Simulation summary

formula	space group	system	functional	remark	result
YPd2In	Fm-3m	-	DFT (r2SCAN)	-	ΔHf -0.87 eV/atom
HfVBr₆	R3, rhombohedral	-	r2SCAN+U	the magnetic order is undecided	largest atom-resolved magnetic moment 2.58 μ_B; μ_0M_s 0.14 T; ferromagnetic stabilization energy relative to the lowest competing magnetic order 0.0 meV per magnetic atom
NiRu₃Ga₄	Im3̄m, cubic	-	r2SCAN+rVV10	-	theoretical band gap Eg 0.00 eV
CuZnAuSiTe₄	I4̄, tetragonal	-	HSE06+D3	-	theoretical smallest direct band-gap energy Eg,dir 0.92 eV; D_calc 6.72 g/cm3; E_hull (compound itself excluded from the hull) 38 meV/atom
HgP	R3̄m, rhombohedral	-	DFT (r2SCAN)	-	ΔHf 0.02 eV/atom
NiRh₂	Pnma, orthorhombic	-	DFT (r2SCAN)	-	volume 12.9 Å³/atom
Ca₂Ti₃O₈	C2/m, monoclinic	-	r2SCAN+U+rVV10	-	net magnetization 0.00 Bohr magnetons per atom
NiV₂O₆	P1̄, triclinic	-	HSE06, on the structure from r2SCAN+U	-	HSE06 electronic dielectric constant 5.03
Sr₂Pt₄As₃	I4̄m2, tetragonal	-	DFT (r2SCAN)	-	net magnetization 0.00 Bohr magnetons per atom
AgCd₂AlTe₄	I4̄, tetragonal	temperature: 300	DFT (r2SCAN)	-	maximum directional lattice thermal conductivity at 300 K from the Boltzmann transport equation with r2SCAN 2.29 W m⁻¹ K⁻¹; κL (avg., isotopically pure, 300 K, r2SCAN-BTE) 2.21 W m⁻¹ K⁻¹; τ_4ph⁻¹/τ_tot⁻¹ for heat-carrying modes (r2SCAN-BTE, T = 300 K) 23.4 %; phonon MFP at 50% of cumulative κL at 300 K from the Boltzmann transport equation with r2SCAN 119.9 nm; lattice thermal conductivity along the a axis at 300 K from the Boltzmann transport equation with r2SCAN 2.29 W m⁻¹ K⁻¹; phonon thermal conductivity along b at 300 K from r²SCAN Boltzmann transport calculations 2.29 W m⁻¹ K⁻¹
MnSb₂O₆	P321, trigonal	-	r2SCAN+U	-	shear modulus 71 GPa; Young's modulus (Y) 186 GPa
Cd₅OS₄	I4̄, tetragonal	temperature: 600, bands: hse06, carriers: electrons, doping: 19	r2SCAN's bands fitted to HSE06's (with spin-orbit coupling)	-	SOC-included HSE06 gap of the input bands 1.73 eV
TiCrC₂(101̄0)	P6₃/mmc, hexagonal	-	DFT (r2SCAN)	-	vacuum work function 4.23 eV
pyrochlore Lu₂Ge₂O₇	-	-	r2SCAN+U	-	shear modulus 131 GPa; Young's modulus (Y) 329 GPa
MgHfF₆	R3̄, rhombohedral	-	DFT (r2SCAN)	-	ΔHf -4.00 eV/atom
DyFe₅B₂	Immm, orthorhombic	-	r2SCAN+DMFT at 600 K with a fixed double counting, paramagnetic, from the conductivity under 0.5 eV	-	plasma energy from the DMFT conductivity integrated up to 0.5 eV 4.70 eV